Computed values

| Formula | Case | Method | Remark | Result |
|---|---|---|---|---|
| amorphous InGaZnO4 | Ga atom (bonded to 4 O; 3.04 Å from the defect) at interstitial H (charge +1; as a hydroxyl; nearest metals Ga at 2.5 Å, Zn at 2.5 Å, Zn at 2.5 Å, Zn at 2.6 Å and Ga at 3.0 Å) | HSE06 on r2SCAN geometries | such values missed their lab check; a learned potential made the glass | quadrupole coupling C_Q of ⁷¹Ga 21.2 MHz |
| amorphous In-Ga-Zn oxide (In:Ga:Zn = 2:1:1) | Ga atom (bonded to 4 O; 3.86 Å from the defect) at interstitial H (charge -1; as a hydroxyl; nearest metals Ga at 2.4 Å, Zn at 2.6 Å, Ga at 2.6 Å, Ga at 2.6 Å and In at 2.9 Å) | LAK on r2SCAN geometries | such values missed their lab check; a learned potential made the glass; the structure isn't a minimum in HSE06; metals trap two of the electrons, and in HSE06 such forms are almost never as stable as charge +1; includes a lasting rearrangement of the glass; the sign means little, as η is near 1 | quadrupole coupling C_Q of ⁷¹Ga 20.5 MHz |
| amorphous InGaZnO_x (In/Ga/Zn molar ratio 1/3/2) | Ga atom (bonded to 4 O; 3.70 Å from the defect) at an O vacancy (charge 0; the missing O was bonded to 1 In, 1 Ga and 2 Zn; nearest metals Ga at 1.5 Å, Zn at 1.5 Å, Zn at 2.3 Å, In at 2.7 Å and Ga at 3.4 Å) | LAK on r2SCAN geometries | such values missed their lab check; a learned potential made the glass | quadrupole coupling C_Q of ⁷¹Ga -9.2 MHz |
| amorphous Ga2O3 | Ga atom (bonded to 4 O; 2.84 Å from the defect) at an O vacancy holding one H (charge -1; as H on metal; the missing O was bonded to 3 Ga; nearest metals Ga at 1.1 Å, Ga at 1.6 Å, Ga at 2.5 Å, Ga at 3.1 Å and Ga at 3.4 Å) | HSE06 on r2SCAN geometries | such values missed their lab check; a learned potential made the glass; metals trap two of the electrons, and in HSE06 such forms are almost never as stable as charge +1 | quadrupole coupling C_Q of ⁷¹Ga -20.5 MHz |
| a-GaZnO (Ga:Zn = 5:1) | Ga atom (with a share of the trapped electrons; neighbours O at 1.86, 1.90 and 1.97 Å; nearest metal Zn at 2.46 Å; 3.35 Å from the defect) at interstitial H (charge -1; as a hydroxyl; nearest metals Ga at 2.3 Å, Zn at 2.8 Å, Ga at 3.0 Å, Ga at 3.1 Å and Ga at 3.1 Å) | r2SCAN meta-GGA | such values missed their lab check; a learned potential made the glass; metals trap two of the electrons, and in HSE06 such forms are almost never as stable as charge +1 | quadrupole coupling C_Q of ⁷¹Ga -27.1 MHz; field-gradient asymmetry η 0.77 |
| amorphous In-Ga-Zn oxide (In:Ga:Zn = 2:2:1) | Ga atom (bonded to 4 O at 1.79 to 1.87 Å), defect-free, quenched sample 4 | r2SCAN with semicore states | such values missed their lab check; a learned potential made the glass; the sign means little, as η is near 1 | quadrupole coupling C_Q of ⁷¹Ga -18.3 MHz |
| amorphous In-Ga oxide (In:Ga = 1:2) | Ga atom (bonded to 4 O; 3.58 Å from the defect) at an O vacancy (charge +2; the missing O was bonded to 2 In and 2 Ga; nearest metals In at 2.1 Å, Ga at 2.4 Å, Ga at 2.5 Å, In at 2.5 Å and Ga at 3.6 Å) | r2SCAN meta-GGA | such values missed their lab check; a learned potential made the glass | quadrupole coupling C_Q of ⁷¹Ga 15.3 MHz; field-gradient asymmetry η 0.76 |
| amorphous InGaZnO_x (In/Ga/Zn molar ratio 1/2/1) | Ga atom (bonded to 4 O; 3.06 Å from the defect) at interstitial H (charge -1; as H on metal; nearest metals Ga at 1.6 Å, Zn at 2.1 Å, Ga at 2.7 Å, Ga at 3.1 Å and Ga at 3.2 Å) | LAK on r2SCAN geometries | such values missed their lab check; a learned potential made the glass; usually not the lowest form at this charge; includes a lasting rearrangement of the glass; the sign means little, as η is near 1 | quadrupole coupling C_Q of ⁷¹Ga -13.4 MHz |